* monoclinic ordered SnSe0.5S1.5 (space group Cm): r2SCAN+rVV10 and r2SCAN stiffness matrix element C11 33.3 GPa, stiffness matrix element C12 15.8 GPa, stiffness matrix element C13 28.5 GPa, stiffness matrix element C22 128 GPa, stiffness matrix element C23 30.1 GPa, stiffness matrix element C33 88.6 GPa
* monoclinic BaS3O9 (space group P21): r2SCAN meta-GGA stiffness matrix element C46 2.9 GPa
* orthorhombic SrCaZnAs2 (space group Cmc21): r2SCAN+rVV10 and r2SCAN stiffness matrix element C11 123 GPa, stiffness matrix element C12 39.2 GPa, stiffness matrix element C13 29.1 GPa, stiffness matrix element C22 94.1 GPa, stiffness matrix element C23 34.6 GPa, stiffness matrix element C33 59.7 GPa
* Cd2Sn2SbP3 (space group C2): r2SCAN+rVV10 and r2SCAN stiffness matrix element C11 97.6 GPa, stiffness matrix element C12 48.4 GPa, stiffness matrix element C13 36.1 GPa, stiffness matrix element C22 82.4 GPa, stiffness matrix element C23 48.1 GPa, stiffness matrix element C33 97.4 GPa
* orthorhombic CsTlBr4 (space group P212121): r2SCAN+rVV10 and r2SCAN stiffness matrix element C44 5.2 GPa, stiffness matrix element C55 4.7 GPa, stiffness matrix element C66 4.3 GPa
* Al2Te3 (space group Cc): r2SCAN+rVV10 and r2SCAN stiffness matrix element C44 17.8 GPa, stiffness matrix element C55 17.1 GPa, stiffness matrix element C66 21.8 GPa, stiffness matrix element C15 7.0 GPa, stiffness matrix element C25 -7.0 GPa, stiffness matrix element C35 -1.6 GPa
* tetragonal Cu2MgSiSe4 (space group I-42m): r2SCAN meta-GGA stiffness matrix element C11 91.5 GPa, stiffness matrix element C12 58.8 GPa, stiffness matrix element C13 54.6 GPa, stiffness matrix element C33 83.4 GPa, stiffness matrix element C44 36.1 GPa, stiffness matrix element C66 36.0 GPa
* orthorhombic MgBeTe2 (space group Pmn21): r2SCAN+rVV10 and r2SCAN stiffness matrix element C11 79.1 GPa, stiffness matrix element C12 21.6 GPa, stiffness matrix element C13 32.1 GPa, stiffness matrix element C22 89.3 GPa, stiffness matrix element C23 42.8 GPa, stiffness matrix element C33 68.3 GPa
* orthorhombic La2CuAlS5 (space group Cmc21): r2SCAN meta-GGA stiffness matrix element C11 158 GPa, stiffness matrix element C12 51.1 GPa, stiffness matrix element C13 59.8 GPa, stiffness matrix element C22 87.7 GPa, stiffness matrix element C23 45.8 GPa, stiffness matrix element C33 120 GPa
* CaPtTeO6 (space group P312): r2SCAN meta-GGA stiffness matrix element C11 259 GPa, stiffness matrix element C12 125 GPa, stiffness matrix element C13 67.4 GPa, stiffness matrix element C33 115 GPa, stiffness matrix element C44 49.9 GPa, stiffness matrix element C15 -8.3 GPa
* BaSrNF (space group R3m): r2SCAN meta-GGA stiffness matrix element C11 105 GPa, stiffness matrix element C12 39.3 GPa, stiffness matrix element C13 18.6 GPa, stiffness matrix element C33 98.7 GPa, stiffness matrix element C44 7.5 GPa, stiffness matrix element C14 -2.5 GPa
* tetragonal ordered Ag2Se0.5S0.5 (space group P4mm): r2SCAN meta-GGA stiffness matrix element C11 64.0 GPa, stiffness matrix element C12 21.1 GPa, stiffness matrix element C13 13.5 GPa, stiffness matrix element C33 26.2 GPa, stiffness matrix element C44 2.6 GPa, stiffness matrix element C66 29.2 GPa
* zinc-blende CdTe (space group F-43m): r2SCAN+rVV10 and r2SCAN stiffness matrix element C11 53.2 GPa, stiffness matrix element C12 37.3 GPa, stiffness matrix element C44 19.4 GPa [measured: C11 53.51 GPa (zincblende, 298 K), C12 36.5 GPa (zinc blende), C44 19.57 GPa (cubic, single crystal, 77 K, constant electric field)]
* CuAu-ordered Ga2SbAs (space group P-4m2): r2SCAN+rVV10 and r2SCAN stiffness matrix element C11 124 GPa, stiffness matrix element C12 22.0 GPa, stiffness matrix element C13 45.2 GPa, stiffness matrix element C33 102 GPa, stiffness matrix element C44 50.0 GPa, stiffness matrix element C66 28.3 GPa
* rhombohedral Mg2ScNbO6 (space group R3): r2SCAN meta-GGA stiffness matrix element C15 -7.7 GPa
* monoclinic Ag2CdSiTeS3 (space group Cm): r2SCAN meta-GGA stiffness matrix element C11 87.6 GPa, stiffness matrix element C12 32.3 GPa, stiffness matrix element C13 45.8 GPa, stiffness matrix element C22 74.6 GPa, stiffness matrix element C23 43.3 GPa, stiffness matrix element C33 67.1 GPa
* orthorhombic SrCaMgAsP (space group Cmc21): r2SCAN+rVV10 and r2SCAN stiffness matrix element C11 114 GPa, stiffness matrix element C12 35.5 GPa, stiffness matrix element C13 29.1 GPa, stiffness matrix element C22 89.9 GPa, stiffness matrix element C23 33.4 GPa, stiffness matrix element C33 55.0 GPa
* tetragonal ordered Mg0.75Cd0.25Te (space group P-4m2): r2SCAN+rVV10 and r2SCAN stiffness matrix element C11 61.4 GPa, stiffness matrix element C12 23.6 GPa, stiffness matrix element C13 34.3 GPa, stiffness matrix element C33 49.5 GPa, stiffness matrix element C44 18.7 GPa, stiffness matrix element C66 7.9 GPa
* trigonal LaScMoO6 (space group P312): r2SCAN meta-GGA stiffness matrix element C11 251 GPa, stiffness matrix element C12 132 GPa, stiffness matrix element C13 92.3 GPa, stiffness matrix element C33 155 GPa, stiffness matrix element C44 49.6 GPa, stiffness matrix element C15 -19.3 GPa
* tetragonal ordered FeSe0.5S0.5 (space group P4mm): r2SCAN+rVV10 and HSE06 stiffness matrix element C11 80.4 GPa, stiffness matrix element C12 36.1 GPa, stiffness matrix element C13 15.0 GPa, stiffness matrix element C33 29.0 GPa, stiffness matrix element C44 13.5 GPa, stiffness matrix element C66 49.9 GPa
* Ag2FeSiS4 (space group Pc): r2SCAN and HSE06 stiffness matrix element C44 15.9 GPa, stiffness matrix element C55 18.0 GPa, stiffness matrix element C66 14.8 GPa, stiffness matrix element C15 1.7 GPa, stiffness matrix element C25 0.0 GPa, stiffness matrix element C35 1.7 GPa
* monoclinic InAs3O9 (space group Cc): r2SCAN meta-GGA stiffness matrix element C11 86.9 GPa, stiffness matrix element C12 39.1 GPa, stiffness matrix element C13 19.2 GPa, stiffness matrix element C22 86.1 GPa, stiffness matrix element C23 27.9 GPa, stiffness matrix element C33 54.1 GPa
* cubic TiMnIrGe (space group F-43m): r2SCAN meta-GGA stiffness matrix element C11 396 GPa, stiffness matrix element C12 162 GPa, stiffness matrix element C44 119 GPa
* tetragonal ordered Mg0.2Cd0.8Se (space group I-4): r2SCAN+rVV10 and r2SCAN stiffness matrix element C16 6.7 GPa
* tetragonal CrMoO4 (space group I41md): r2SCAN+U and HSE06 stiffness matrix element C11 458 GPa, stiffness matrix element C12 47.2 GPa, stiffness matrix element C13 160 GPa, stiffness matrix element C33 402 GPa, stiffness matrix element C44 126 GPa, stiffness matrix element C66 52.6 GPa
* orthorhombic Mg3CrN4 (space group Pmn21): r2SCAN meta-GGA stiffness matrix element C11 223 GPa, stiffness matrix element C12 106 GPa, stiffness matrix element C13 98.4 GPa, stiffness matrix element C22 226 GPa, stiffness matrix element C23 95.7 GPa, stiffness matrix element C33 178 GPa
* tetragonal AgZn2GaTe4 (space group I-42m): r2SCAN+rVV10 and r2SCAN stiffness matrix element C11 69.9 GPa, stiffness matrix element C12 41.8 GPa, stiffness matrix element C13 42.5 GPa, stiffness matrix element C33 67.5 GPa, stiffness matrix element C44 28.8 GPa, stiffness matrix element C66 28.8 GPa
* monoclinic La15GdO24 (space group C2): r2SCAN and HSE06 stiffness matrix element C11 181 GPa, stiffness matrix element C12 96.2 GPa, stiffness matrix element C13 81.9 GPa, stiffness matrix element C22 165 GPa, stiffness matrix element C23 98.0 GPa, stiffness matrix element C33 183 GPa
* Rb2TiSi6O15 (space group Cc): r2SCAN meta-GGA stiffness matrix element C46 -8.3 GPa
* tetragonal La5InS8 (space group I-4): r2SCAN meta-GGA stiffness matrix element C16 8.2 GPa
* orthorhombic SiTe (space group Cmc21): r2SCAN+rVV10 and r2SCAN stiffness matrix element C11 113 GPa, stiffness matrix element C12 21.0 GPa, stiffness matrix element C13 5.0 GPa, stiffness matrix element C22 27.2 GPa, stiffness matrix element C23 6.4 GPa, stiffness matrix element C33 102 GPa
* orthorhombic Sm3TaO7 (space group C2221): r2SCAN meta-GGA stiffness matrix element C11 173 GPa, stiffness matrix element C12 83.1 GPa, stiffness matrix element C13 104 GPa, stiffness matrix element C22 278 GPa, stiffness matrix element C23 117 GPa, stiffness matrix element C33 312 GPa